DFT results

When tetragonal intermetallic PuIn(110) (space group No. 123) (8.8 Å film) is calculated with PBEsol, the mean nearest-neighbour distance is 3.083 angstrom, the extent of the slab's atomic coordinates along the surface normal is 6.650 angstrom and the minimum nearest-neighbour distance is 3.044 angstrom. We ran PBEsol on a (110) film of intermetallic RuPt3 (about 10 Å thick ({100} on the underlying cubic axes), with Pd for the outermost Pt) and found that its mean nearest-neighbour distance is 2.631 angstrom, its separation of the outermost nuclei along the surface normal is 7.694 angstrom and its separation between a replacement atom and the closest atom in the rest of the thin film is 2.633 angstrom. When rhombohedral intermetallic CaAg4ZnGa2(10-10) (space group No. 166) (3.9 Å film) is calculated with PBEsol, the mean nearest-neighbour distance is 2.638 angstrom, the extent of the slab's atomic coordinates along the surface normal is 3.527 angstrom and the minimum nearest-neighbour distance is 2.503 angstrom. When the (001) surface of Ir8Al (space group I4/mmm) (7.7 Å film) is calculated with r2SCAN, the mean nearest-neighbour distance is 2.640 angstrom, the extent of the slab's atomic coordinates along the surface normal is 5.656 angstrom and the minimum nearest-neighbour distance is 2.628 angstrom. We ran r2SCAN on the (010) surface of SnPtO4 (space group Cmmm) (6.6 Å film) and found that its mean nearest-neighbour distance is 1.999 angstrom, its extent of the slab's atomic coordinates along the surface normal is 5.972 angstrom and its minimum nearest-neighbour distance is 1.987 angstrom. When the (100) surface of GaAl3BAs5 (space group Imm2) (7.7 Å film) is calculated with PBEsol, the mean nearest-neighbour distance is 2.332 angstrom, the extent of the slab's atomic coordinates along the surface normal is 6.931 angstrom and the minimum nearest-neighbour distance is 2.038 angstrom. When hexagonal yttrium hafnium cobalt arsenide YHfCoAs2(11-20) (space group No. 186) (8.0 Å film) is calculated with r2SCAN, the mean nearest-neighbour distance is 2.508 angstrom, the extent of the slab's atomic coordinates along the surface normal is 6.535 angstrom and the minimum nearest-neighbour distance is 2.323 angstrom. We ran HSE06 on orthorhombic potassium copper sulfide KCuS(001) (space group No. 62) (9.3 Å film) and found that its mean nearest-neighbour distance is 2.441 angstrom, its extent of the slab's atomic coordinates along the surface normal is 8.325 angstrom and its minimum nearest-neighbour distance is 2.125 angstrom.